First-principles data

According to r2SCAN, AsBeNa (P6_3/mmc) has an elastic constant (C11) of 165 GPa, an elastic constant (C12) of 33.9 GPa, an elastic constant (C13) of 9.6 GPa, an elastic constant (C33) of 58.1 GPa and an elastic constant (C44) of 20.2 GPa.
According to r2SCAN+rVV10, GeMnTe4 (P2/m) has an elastic constant (C11) of 36.6 GPa, an elastic constant (C12) of 26.8 GPa, an elastic constant (C13) of 23.5 GPa, an elastic constant (C22) of 61.5 GPa, an elastic constant (C23) of 32.6 GPa and an elastic constant (C33) of 71.8 GPa.
According to r2SCAN+rVV10, C10H10Cl6N2O2U (P-1) has an elastic constant (C24) of -4.5 GPa, an elastic constant (C25) of -1.5 GPa, an elastic constant (C26) of 2.9 GPa, an elastic constant (C34) of -1.4 GPa, an elastic constant (C35) of 1.2 GPa and an elastic constant (C36) of 1.5 GPa.
According to r2SCAN, CI3LiN2Sr2 (Fd-3m) has an elastic constant (C11) of 64.3 GPa, an elastic constant (C12) of 23.0 GPa and an elastic constant (C44) of 14.0 GPa.
At the r2SCAN level, RhZn (Pm-3m) shows an elastic constant (C11) of 268 GPa, an elastic constant (C12) of 161 GPa and an elastic constant (C44) of 113 GPa.
According to r2SCAN+rVV10, C21H25NO6 (P1) has an elastic constant (C44) of 7.8 GPa, an elastic constant (C55) of 4.7 GPa, an elastic constant (C66) of 6.2 GPa, an elastic constant (C14) of 3.0 GPa, an elastic constant (C15) of 0.2 GPa and an elastic constant (C16) of -1.8 GPa.
According to r2SCAN+U, F6Tl2U (Immm) has an elastic constant (C44) of 6.0 GPa, an elastic constant (C55) of 2.3 GPa and an elastic constant (C66) of 19.3 GPa.
At the r2SCAN level, AsBiRh (P2_1/c) shows an elastic constant (C46) of -20.9 GPa.
According to r2SCAN, C4Hf5Ta (C2/m) has an elastic constant (C46) of 23.7 GPa.
According to r2SCAN+rVV10, Sc2Te3 (R-3m) has an elastic constant (C11) of 78.5 GPa, an elastic constant (C12) of 19.1 GPa, an elastic constant (C13) of 12.5 GPa, an elastic constant (C33) of 41.6 GPa, an elastic constant (C44) of 12.9 GPa and an elastic constant (C14) of -3.1 GPa.
According to r2SCAN, gadolinium dioxycarbonate (Gd2O2(CO3)) (Cmcm) has an elastic constant (C11) of 184 GPa, an elastic constant (C12) of 101 GPa, an elastic constant (C13) of 87.6 GPa, an elastic constant (C22) of 175 GPa, an elastic constant (C23) of 108 GPa and an elastic constant (C33) of 275 GPa.
At the r2SCAN level, Ag10Mg3Y4 (Cmce) shows an elastic constant (C44) of 25.3 GPa, an elastic constant (C55) of 36.7 GPa and an elastic constant (C66) of 34.9 GPa.
According to r2SCAN, Au6SnY (C2/m) has an elastic constant (C44) of 16.2 GPa, an elastic constant (C55) of 20.7 GPa, an elastic constant (C66) of 18.7 GPa, an elastic constant (C15) of -10.4 GPa, an elastic constant (C25) of 7.8 GPa and an elastic constant (C35) of 13.6 GPa.
According to r2SCAN+rVV10, double perovskite AgAuCl6Cs2 (I4/mmm) has an elastic constant (C11) of 43.7 GPa, an elastic constant (C12) of 22.6 GPa, an elastic constant (C13) of 9.2 GPa, an elastic constant (C33) of 42.2 GPa, an elastic constant (C44) of 8.5 GPa and an elastic constant (C66) of 16.8 GPa.
At the r2SCAN level, Y2BiIrO8 (Cmmm) shows an elastic constant (C11) of 361 GPa, an elastic constant (C12) of 19.8 GPa, an elastic constant (C13) of 143 GPa, an elastic constant (C22) of 280 GPa, an elastic constant (C23) of 80.7 GPa and an elastic constant (C33) of 345 GPa.
According to r2SCAN, CaO6SeTi (P-31c) has an elastic constant (C11) of 272 GPa, an elastic constant (C12) of 131 GPa, an elastic constant (C13) of 60.2 GPa, an elastic constant (C33) of 132 GPa, an elastic constant (C44) of 49.2 GPa and an elastic constant (C15) of 19.3 GPa.
At the r2SCAN level, In3N2Sc7 (Cmmm) shows an elastic constant (C11) of 194 GPa, an elastic constant (C12) of 48.5 GPa, an elastic constant (C13) of 56.3 GPa, an elastic constant (C22) of 160 GPa, an elastic constant (C23) of 56.2 GPa and an elastic constant (C33) of 206 GPa.
At the r2SCAN level, Sr2Pd2Cu (Immm) shows an elastic constant (C44) of 19.0 GPa, an elastic constant (C55) of 17.7 GPa and an elastic constant (C66) of 39.8 GPa.
At the r2SCAN level, CuRh3Y4 (P4/mmm) shows an elastic constant (C11) of 148 GPa, an elastic constant (C12) of 78.3 GPa, an elastic constant (C13) of 83.6 GPa, an elastic constant (C33) of 146 GPa, an elastic constant (C44) of 37.0 GPa and an elastic constant (C66) of 27.8 GPa.
At the r2SCAN level, CaAg4Ge2 (Cmmm) shows an elastic constant (C44) of 35.9 GPa, an elastic constant (C55) of 23.6 GPa and an elastic constant (C66) of 32.0 GPa.
At the r2SCAN level, Cu6GaO8 (Fm-3m) shows an elastic constant (C11) of 218 GPa, an elastic constant (C12) of 124 GPa and an elastic constant (C44) of 18.5 GPa.
According to r2SCAN, Mg6Pd5Zn (Immm) has an elastic constant (C44) of 58.8 GPa, an elastic constant (C55) of 12.1 GPa and an elastic constant (C66) of 61.0 GPa.
At the r2SCAN level, Al6PdRh5 (Immm) (remark: elastically unstable) shows an elastic constant (C11) of 337 GPa, an elastic constant (C12) of 168 GPa, an elastic constant (C13) of 102 GPa, an elastic constant (C22) of 295 GPa, an elastic constant (C23) of 170 GPa and an elastic constant (C33) of 331 GPa.
According to r2SCAN, MnNiAs (P-62m) has an elastic constant (C11) of 205 GPa, an elastic constant (C12) of 83.8 GPa, an elastic constant (C13) of 75.9 GPa, an elastic constant (C33) of 183 GPa and an elastic constant (C44) of 40.8 GPa.
According to r2SCAN, Hf2ScTiZr4 (P4/mmm) has an elastic constant (C11) of 119 GPa, an elastic constant (C12) of 74.9 GPa, an elastic constant (C13) of 76.4 GPa, an elastic constant (C33) of 115 GPa, an elastic constant (C44) of 52.9 GPa and an elastic constant (C66) of 49.9 GPa.
At the r2SCAN level, GeO6ScTa (P4_2nm) shows an elastic constant (C11) of 298 GPa, an elastic constant (C12) of 187 GPa, an elastic constant (C13) of 148 GPa, an elastic constant (C33) of 493 GPa, an elastic constant (C44) of 107 GPa and an elastic constant (C66) of 219 GPa.
According to r2SCAN, Cu8P4Sr (I4/m) has an elastic constant (C16) of 0.8 GPa.
At the r2SCAN level, Al3PtRu2 (Cmmm) shows an elastic constant (C11) of 387 GPa, an elastic constant (C12) of 146 GPa, an elastic constant (C13) of 144 GPa, an elastic constant (C22) of 379 GPa, an elastic constant (C23) of 142 GPa and an elastic constant (C33) of 356 GPa.
At the r2SCAN level, chopinite tribasic magnesium phosphate (P2_1/c) shows an elastic constant (C46) of -13.7 GPa.
At the r2SCAN level, Al11Co4 (P-1) shows an elastic constant (C11) of 269 GPa, an elastic constant (C12) of 75.0 GPa, an elastic constant (C13) of 92.2 GPa, an elastic constant (C22) of 234 GPa, an elastic constant (C23) of 91.7 GPa and an elastic constant (C33) of 222 GPa.
At the r2SCAN+U level, Cl4MnNa2 (Pbam) shows an elastic constant (C11) of 52.0 GPa, an elastic constant (C12) of 23.0 GPa, an elastic constant (C13) of 16.9 GPa, an elastic constant (C22) of 39.4 GPa, an elastic constant (C23) of 21.5 GPa and an elastic constant (C33) of 54.2 GPa.
According to r2SCAN, Mo2S3 (P21/m) has an elastic constant (C44) of 67.3 GPa, an elastic constant (C55) of 73.6 GPa, an elastic constant (C66) of 67.1 GPa, an elastic constant (C15) of 9.4 GPa, an elastic constant (C25) of 14.5 GPa and an elastic constant (C35) of 18.1 GPa.